Computed values

At the rVV10 level, Hf2 S4 Se2 Zr1 in Cm shows a bulk modulus B of 38 GPa.
At the r²SCAN level, a neutral Sr monovacancy (v_Sr) in Al1 O5 Sr1 V1 in C2/c (32-atom supercell, referenced to the pure elements) shows a formation energy E_f of 9.52 eV.